Computed values

## isolated Cu adatom at an Sn-alloyed B-type step edge on Cu(111) (Sn in alternate edge sites)
transition-state theory on r2SCAN+rVV10 results
remark: this method missed its lab check on barriers; the adatom is metastable, as it's lower once it enters or rearranges the surface; the added element's arrangement is assumed
hopping rate per path along the step edge, at its foot, at 25 °C: 2.2e+06 s⁻¹
hopping rate per path along the step edge, at its foot, at 100 °C: 3.7e+07 s⁻¹
hopping rate per path along the step edge, at its foot, at 250 °C: 9.2e+08 s⁻¹
hopping rate per path along the step edge, at its foot, at 400 °C: 5.5e+09 s⁻¹